Calculated properties

Within PBEsol, the band of the scissor of SnH2 bonded to Ge (one mode per cell) at the reacting site after the step SnH4(g) → SnH3* + H* (at neighbouring atoms of two dimers in one row (bare Si and bare Ge)) on clean Si(001)-2×1 (2.4 nm² cell) (remark: not checked against measurements; the product may have lower forms; rough, from few k-points) is found to have an infrared intensity (per cell, summed over both in-plane directions) of 230 km/mol.